[RPBE//rev-vdW-DF2] HCHO* dissociation to HCO* + H* on Cl/Mo(110) with 8.9 Cl atoms/nm², periodic surface cell of 1.12 square nanometres (remark: the layer rearranges into a higher form than its reference, and a lower one may exist): reverse reaction barrier with respect to separately adsorbed products = 0.67 eV, ETS(covered) − ETS(clean), both relative to the gas phase = 2.43 eV